formula; symmetry; case; functional; electron work function [eV]
PaB4; P4/mbm; (221) surface; r2SCAN+rVV10; 3.68
Ba2Rh2Sn (11-1) surface; C2/c; -; r²SCAN; 2.41
L12 Cu3Al (110) surface; -; -; r²SCAN; 4.57
Sc5SbTe5 (010) surface; C2/m; -; r2SCAN+rVV10; 3.79
LaMg4Cu2 (100) surface; P42/mnm; -; r²SCAN; 3.06
ScHfRh2 (110) surface; Fm-3m; -; r²SCAN; 4.11
TlCu2Te3; Cc; (010) surface; r2SCAN+rVV10; 5.19
Hf2Ti3Ga4 (10-1) surface; P21/c; -; r²SCAN; 4.43
La2Rh4In3 (101) surface; Cmce; -; r²SCAN; 3.88
Hf3Sn (010) surface; Cmcm; -; r2SCAN+rVV10; 3.95
NbZnAl2 (111) surface; P4/mmm; -; r2SCAN+rVV10; 4.64
Sb3TeS2 (0001) surface; P-3m1; -; r2SCAN+D4; 4.28
ThSn2 (001) surface; Cmcm; -; r²SCAN; 3.79
Ti4Co4Ge7 (301) surface; I4/mmm; no spin; r²SCAN; 4.65
Nb3WSe8; P63/mmc; (0001) surface; r2SCAN+rVV10; 5.74
LaNi2As2 (100) surface; P4/nmm; no spin; r²SCAN; 3.91
ZrMnAs (101) surface; Pnma; -; r2SCAN+rVV10; 3.71
MnFeGa (001) surface; Pnma; -; r²SCAN; 4.17
Hf2Nb2C3 (10-17) surface; R-3m; -; r²SCAN; 3.99
Sc2CoGeSi (20-1) surface; C2/m; -; r²SCAN; 3.25
Ta5Pd2; I4/mmm; (001) surface; r²SCAN; 4.41
BaNbS3; P63/mmc; (11-20) surface; r2SCAN+rVV10; 4.24
Si3Te4; R-3m; (0001) surface; r2SCAN+rVV10; 4.59
MgNi2 (311) surface; Fd-3m; -; r2SCAN+rVV10; 4.25
Nb2PdAl3 (11-22) surface; P63/mmc; -; r²SCAN; 4.34
Y2Co3Al9 (110) surface; Cmcm; no spin; r²SCAN; 4.32
Ca3Ag3Zn8 (001) surface; Immm; -; r2SCAN+rVV10; 3.42
BaAl2Ge2 (001) surface; I4/mmm; -; r²SCAN; 1.43
SrRh3Zn2 (11-21) surface; P6/mmm; -; r2SCAN+rVV10; 4.02
B19 WIr (111) surface; Pmma; -; r²SCAN; 4.94
Pb5Bi4; C2/m; (11-1) surface; r2SCAN+rVV10; 3.86
ZrNb2Al4 (103) surface; I4/mmm; -; r²SCAN; 3.93